Calculated properties

When an H atom (neighbours In at 2.28 Å (which has 5 O); nearest O at 1.90 and 2.48 Å) with the most spin in its sphere at an O vacancy holding two H (charge +1; as two H on metals; the missing O was bonded to 2 In and 1 Ga; nearest metals Ga at 1.7 Å, In at 2.0 Å, In at 2.4 Å, Ga at 3.3 Å and Zn at 3.9 Å) in low-density a-InGaZnO4 (ρ = 4.75 g/cm³) is calculated with DFT (r2SCAN) (remark: a learned potential made the glass; the structure isn't a minimum in HSE06; this form is never the stable one in HSE06), the A_iso(¹H) is 1088 MHz, the ¹H hyperfine coupling tensor principal component (smallest in magnitude) is 1082 MHz, the second-strongest principal hyperfine coupling to the hydrogen-1 nucleus is 1089 MHz and the principal value of A(¹H) with the largest magnitude is 1092 MHz.